crystal, space group, method, result
AlSnCu, Ima2, DFT (r2SCAN), mean Sn–neighbor distance (15 nearest neighbors) 3.099 Å
FeCoSn3Si, C2, DFT-PBEsol, mean Sn–neighbor distance (15 nearest neighbors) 3.043 Å; mean Si–neighbor distance (15 nearest neighbors) 3.036 Å